DFT results

compound	method	remark	log10 of the forward rate constant in s⁻¹ (200 °C)	log10 of the forward rate constant in s⁻¹ (300 °C)	log10 of the forward rate constant in s⁻¹ (400 °C)	log10 of the backward rate constant in s⁻¹ (300 °C, per site at unit coverages)	log10 of the reaction probability per collision from the gas (300 °C)
the reaction CH3OH* → CH2OH* + H* on Al-terminated D023-ZrAl3(110)	harmonic transition-state theory on r2SCAN+rVV10//rev-vdW-DF2	the same calculation in rev-vdW-DF2 missed its lab check on barriers	-3.8	-1.0	0.9	-2.7	-10.0